Simulation summary

Si, Na-Sn pair (Naᵢ–Sn(Si))
functional: hybrid DFT (HSE06)
net spin moment (charge +1): 0 μB

HfZrO4 (Pc), Al on Zr's site next to interstitial H, an ordered alloy
functional: hybrid DFT (HSE06)
net spin moment (charge +1): 1 μB
net spin moment (charge 0): 0 μB
net spin moment (charge -2): 0 μB

HfO₂ (Pca2₁), Zr-Zr pair (Zr(Hf)–Zr(Hf))
functional: hybrid DFT (HSE06)
net spin moment (charge 0): 0 μB
net spin moment (charge -1): 1 μB

monoclinic ZrO₂ (P2₁/c), vacancy-Al pair (V(O)–Al(Zr))
functional: hybrid DFT (HSE06)
net spin moment (charge +2): 1 μB
net spin moment (charge +1): 0 μB
net spin moment (charge 0): 1 μB
net spin moment (charge -1): 0 μB

4H-SiC (P6₃mc), N-N pair (Nᵢ–Nᵢ)
functional: hybrid DFT (HSE06)
net spin moment (charge 0): 0 μB
net spin moment (charge -2): 0 μB

A-La₂O₃, O-Hf pair (Oᵢ–Hf(La))
functional: hybrid DFT (HSE06)
net spin moment (charge +2): 1 μB
net spin moment (charge +1): 0 μB
net spin moment (charge -1): 0 μB

c-In₂O₃, vacancy-Si pair (V(In)–Si(In))
functional: hybrid DFT (HSE06)
remark: the host may rearrange around Si_In–v_In(+1)
net spin moment (charge +1): 1 μB

wurtzite ZnO (P63mc), Mg on Zn's site next to Mg on Zn's site
functional: hybrid DFT (HSE06)
net spin moment (charge 0): 0 μB

GaAs, vacancy-C pair (V(Ga)–C(As))
functional: hybrid DFT (HSE06)
remark: C_As–v_Ga can rearrange into a lower defect
net spin moment (charge -1): 1 μB
net spin moment (charge -2): 2 μB
net spin moment (charge -3): 1 μB

alpha-quartz SiO₂, Hf-Ga pair (Hf(Si)–Ga(Si))
functional: hybrid DFT (HSE06)
remark: Ga_Si–Hf_Si(+1) has rearranged away from the named sites; the host may rearrange around Ga_Si–Hf_Si(+1)
net spin moment (charge +1): 2 μB

GaN, Li-Li pair (Li(Ga)–Li(Ga))
functional: hybrid DFT (HSE06)
net spin moment (charge -3): 1 μB

wurtzite AlN (P63mc), Ca on Al's site next to Y on Al's site
functional: hybrid DFT (HSE06)
net spin moment (charge +1): 2 μB
net spin moment (charge 0): 1 μB
net spin moment (charge -1): 0 μB